With DFT-PBEsol, we obtain for Sb on Mo's site at the 1/2⟨111⟩ 71° mixed dislocation in Mo (Im-3m) (Burgers vector 1/2⟨111⟩, line along ⟨111⟩, glide plane (110), one defect per 8.1 Å of line) a distance from Sb to its nearest atom (in the bulk) of 2.76 Å and a Löwdin charge of Sb (in the bulk) of 0.04 e.